According to PBE, the rhombohedral PdPtF6(11-20) surface [R-3] (10.5 Å thick) has a surface energy σ of 0.4 J/m2. At the MACE-MPA-0 (machine-learned potential) level, the rock-salt CsBr(001) surface (14.4 Å thick) shows a surface energy σ of 0.1 J/m2. At the r2SCAN level, the orthorhombic TiTaC(110) surface [Imma] (6.5 Å thick) (remark: doubtful: it includes the strain energy of another functional's geometry) shows a surface energy σ of 2.2 J/m2. According to PBE, the tetragonal MoGeSi(110) surface [I4mm] (9.2 Å thick) (remark: doubtful: it includes the strain energy of another functional's geometry) has a surface energy σ of 1.9 J/m2. At the SevenNet-0 (machine-learned potential) level, the cubic ThB12(001) surface [Fm-3m] (3.8 Å thick) shows a surface energy σ of 2.6 J/m2. According to LDA, the monoclinic GeSi2N4(010) surface [P2_1/m] (6.0 Å thick) (remark: doubtful: it includes the strain energy of another functional's geometry) has a surface energy σ of 2.7 J/m2. According to PBEsol, the (001) surface of TiNiSi2 [Pmmn] (9.7 Å film) has a surface energy σ of 1.4 J/m2. According to PBE, the (11-20) surface of VNiF [R3m] (6.6 Å film) has a surface energy σ of 1.2 J/m2.